DFT results

CrB-type NiZr(001) surface, 8.0 Å thick film | DFT-PBEsol | N(E) within ~0.2 eV of E_F 0.914 states/eV per atom
zirconium tin telluride (ZrSnTe4) (P-3m1, trigonal), Sn-site Bi, 1/4 substitution | DFT (r2SCAN) | N(E) within ~0.4 eV of E_F 0.367 states/eV per atom
GaNb2C MAX phase (P63/mmc, hexagonal), neutral interstitial Ga, supercell size: 32 atoms | DFT-PBEsol | maximum host-atom displacement Δr_max 0.886 Å
SnSi3O8 (Immm, orthorhombic) | SevenNet-l3i5 (machine-learned potential) | enthalpy of formation -2.24 eV per atom
HfTaSn2S8 (P2/m), sheet, 2 layers | rev-vdW-DF2 | work function Φ 6.07 eV
Ni2In3 intermetallic (P-3m1, trigonal), (0001)-oriented surface, 15.8 Å thick film | DFT-PBEsol | mean NN distance 2.620 Å | extent of the slab's atomic coordinates along the surface normal 14.26 Å | shortest interatomic distance 2.604 Å
tungsten molybdenum telluride (WMo3Te8) (Pmm2, orthorhombic), neutral Te vacancy (site 2 of 4), supercell size: 24 atoms | DFT (r2SCAN) | theoretical E_gap (HOMO-LUMO) 0.183 eV
Al2In2Se3Te3, neutral antisite Te on the Se sublattice (next to 1 Al and 2 In) in a sheet, 20-atom host supercell, chemical potentials taken from the elemental phases | DFT-PBEsol (remark: doubtful: it includes the strain energy of another functional's geometry) | defect formation enthalpy ΔH_f 0.59 eV